scheelite-type barium molybdate (No. 88), ε_biax = +0.75% in the (001) plane by PBEsol => lowest Γ-point phonon frequency excluding acoustic modes (imaginary reported as negative) 76.36 cm⁻¹, average high-frequency dielectric constant 3.653, long-wavelength index of refraction (isotropic average) 1.911, double refraction (n_e − n_o) -0.005